{"compound": "AlLaO₅Sr₂", "space_group": "#14", "method": "r2SCAN+U, at the excited state's structure", "energy gap from the Ce³⁺ 5d level up to the bottom of the conduction band [eV]": 0.61}